First-principles data

## anatase (titania), (110)-oriented surface, 5.3 Å thick
DFT-HSE06 results
calculated bandgap energy: 4.46 eV
lab value: bulk TiO2 (anatase, I41/amd): band gap = 3.18 eV

## Ga₃As₂Sb (space group P3m1), (112̄0)-oriented surface, 8.3 Å thick
RPBE results
calculated bandgap energy: 0.98 eV

## chromium gallium carbide MAX phase
DFT-PBEsol results
calculated bandgap energy: 0.00 eV
lab value: band gap = 0 eV (Cr2AlC type, a metal, no gap)

## Pb₂HfZrO₆ (space group R3m)
DFT-r2SCAN results
calculated bandgap energy: 3.47 eV

## Li₂FCl (space group P3m1), (112̄0)-oriented surface, 14.2 Å thick
optB88-vdW results
calculated bandgap energy: 5.35 eV

## ScHO2 (space group Cmc21), sheet, 1 layer
LAK results
calculated bandgap energy: 4.61 eV

## Sc4InN5 (space group I4/m)
DFT-PBE results
calculated bandgap energy: 0.94 eV

## gallium(II) selenide (GaSe), ultrathin sheet
BLYP results
calculated bandgap energy: 1.65 eV

## AlVC₂ (space group P6₃mc), (101̄0)-oriented surface, 5.7 Å thick
DFT-PBEsol results
calculated bandgap energy: 0.40 eV

## Sr₄Zr₂SnPbO₁₂ (space group P4/m)
HSE06@PBE results
calculated bandgap energy: 3.16 eV

## TiSnSe₄ (space group Pmn2₁), ultrathin sheet, 1-layer slab
DFT-r2SCAN results
calculated bandgap energy: 0.00 eV

## TaNbN (space group P3m1), (112̄0)-oriented surface, 7.7 Å thick
DFT-PBE results
calculated bandgap energy: 0.00 eV